First-principles data

hybrid DFT (HSE06) gives PtAlSi [F-43m] (remark: doubtful: it includes the strain energy of another functional's geometry) a formation energy per atom of -0.85 eV per atom.